Simulation summary

DD-RSH-CAM gives ordered BeZnS₀.₅Te₁.₅ (space group P4̄m2) a calculated E_gap of 2.53 eV.
HSE06 predicts that ordered AlAs₀.₂Sb₀.₈ (space group R3m) (at 6 GPa) has a calculated E_gap of 1.33 eV.
HSE06 gives Ag₂ScInS₄ (space group I4̄) (+3.6% shear strain between [001] and [100]) a calculated E_gap of 2.60 eV.
LDA gives BaPtWO₆ (space group P312) a calculated E_gap of 1.67 eV.
HISS gives ordered In₀.₅Al₀.₅BSb₂ (space group R3m) a calculated E_gap of 0.00 eV.
WC predicts that SrYPtGa (space group Amm2) (on the lattice of CaYPtGa) has a calculated E_gap of 0.00 eV.
revTPSS gives Cs₂SrH₄ (space group I4/mmm) a calculated E_gap of 3.32 eV.
TPSSh gives TiSiC₂ (space group P4̄m2) (at 15 GPa) a calculated E_gap of 1.19 eV.
r2SCAN gives IrTaO4 (space group I41md) a calculated E_gap of 1.40 eV.
r2SCAN gives Ti₁₀CdIn (space group C2/m) (-1% uniaxial strain along [100]) a calculated E_gap of 0.00 eV.
PBEsol gives PbGe₂STe₂ (space group Cm) a calculated E_gap of 0.49 eV.
HSE06 predicts that ordered BaSn₀.₅Ge₀.₅O₃ (space group P2₁) has a calculated E_gap of 4.41 eV.
HSE06 gives GaAlB2P4 (space group Pm) (-1.6% biaxial strain in the (100) plane) a calculated E_gap of 0.96 eV.
optB88-vdW predicts that SrAuSi2P3 (space group P21/m) has a calculated E_gap of 0.72 eV.
rev-vdW-DF2 gives CsLiHfBr₄Cl₂ (space group C2) a calculated E_gap of 3.52 eV.
HSE12s gives NaLaSn₂O₆ (space group R3) (on the lattice of NaLaTi2O6) a calculated E_gap of 5.87 eV.